Calculations on BeHfB (P-6m2, No. 187) with optB86b-vdW yield a D_calc of 9.80 g/cm^3, a decomposition energy ΔE_d (compound minus competing phases) of 8 meV/atom and an electronic density of states at the Fermi level N(E_F) of 0.33 per eV per atom.
With r2SCAN, we obtain for AgTlO2 (I4/mmm, No. 139) a magnetic moment of 0.00 μB per atom.
With r2SCAN with the gap of HSE06, with independent particles, we obtain for AgBaSeF (P4/nmm, No. 129) a maximum principal index of refraction at λ = 633 nm of 2.45.
Calculations on CuLi2H3 (Immm, No. 71) with r2SCAN yield a formation energy per atom of -0.19 eV/atom.